Computed values

Ag3As2Ca3P in P-62m / RPBE (remark: doubtful) / elastic stiffness constant C44: 36.76 GPa / ν_H: 0.239 / v_L (polycrystal): 4.492 km/s / transverse elastic wave velocity in the polycrystal: 2.632 km/s / elastic-constant Debye temperature T_D: 308.5 K
GeS4Sn in I41/a / HSE06@PBE / theoretical band gap: 2.0 eV
Al2GaInN8Sc4 in P2/m / PBEsol / volume: 10 A^3/atom
CGe2Si3 in Cm, carbon-site boron (BC) (site 2 of 2), 8.33% B-doped / LDA / DOS near E_F (about ±0.4 eV): 0.122 states/eV per atom